| Formula | Case | Method | Highest harmonic wavenumber [cm-1] |
|---|---|---|---|
| aqueous [Hf(C2H3O2)(OH)4(H2O)]⁻ | octahedral, singlet, ligand bound by 1 carboxyl O; ligand, in any protonation state: acetate | B3LYP-D4/C-PCM with no outer waters | 3848 |
| water-solvated [Si(H$_{3}$SiO$_{4}$)$_{2}$(OH)$_{2}$] complex | tetrahedral, singlet, ligand bound by 2 O, protonated at O ×6; ligand, in any protonation state: silicate | B3LYP-D4/C-PCM with no outer waters | 3814 |
| [SnCl$_{3}$]⁻ dissolved in water | trigonal pyramidal, spin multiplicity 1 | B3LYP-D4/C-PCM with no outer waters | 247 |
| [Ru(NH$_{3}$)$_{2}$(OH)(H$_{2}$O)$_{3}$]⁺ dissolved in water | octahedral, spin multiplicity 1 | B3LYP-D4/C-PCM with no outer waters | 3823 |